Simulation summary

Neutral La on the Pt site (La_Pt) (4-fold site) in La₂Pt₃InGe₄ (lanthanum platinum indium germanide) (space group P-4m2) (30-atom supercell) was studied in DFT-PBEsol, where its density of electronic states g(E) within roughly 0.4 eV on either side of the Fermi level equals 0.407 states/eV per atom.